DFT results

Ba2Sn in Pnma, (101) surface, ending in BaSn over Ba by r²SCAN -> outer atoms move out from slab middle (Ba) 0.17 Å, outer atoms move out from slab middle (Sn) -0.35 Å
Ruddlesden–Popper Co3La4O10 (10-1) surface in P2_1/c, outermost layer O (out of LaO2), subsurface La0.5O0.5 (out of LaO2), La0.5O1.5 (out of LaO2), Co, LaO (out of LaO2), O, Co, O, LaO2, Co, LaO2, LaO2, Co, LaO2 and O by r²SCAN -> outer atoms move out from slab middle (O) -0.15 Å
full-Heusler Fe2NbAl in Fm-3m, (100) surface, ending in half a plane of Fe over NbAl by r²SCAN -> outer atoms move out from slab middle (Fe) -0.25 Å
CaBa2C6O6N6 (01-15) surface in R-3, outermost layer O, subsurface O and N by r²SCAN -> outer atoms move out from slab middle (O) -0.38 Å